Simulation summary

With r2SCAN, we obtain for wurtzite AlN with Mg on 8.33% of the cation sites and Ti on 8.33% of the cation sites ((0001) film at +1% biaxial strain, one quasi-random Al40Mg4Ti4N48 cell, single domain) (remark: the same calculation in r2SCAN+rVV10 missed its lab check) a d33,f along the film normal of 7.12 pm/V.